Calculations on BaGe7As12 (R-3) with PBEsol yield a m_h* (harmonic average over directions) of 0.412 mₑ.